Calculated properties

Formula	Symmetry	System	Method	Result
Hf2TiN	Immm	-	r²SCAN	B0 166 GPa
V2WS5Te	Cm, monoclinic	in the unit cell of WMo2S5Te	r2SCAN+D3(BJ)	DOS within ~0.2 eV of EF 0.326 states/eV per atom; spin polarisation of the electronic states near the Fermi level -31.26 %; maximum local spin moment 0.878 Bohr magnetons
Al2GaScN4	Pm, monoclinic	-0.5% equibiaxial strain in (100)	r²SCAN	atomic volume 12 A^3/atom
NbAlPb2O6	Fm-3m, cubic	-	SevenNet-l3i5 (machine-learned potential)	B0 169 GPa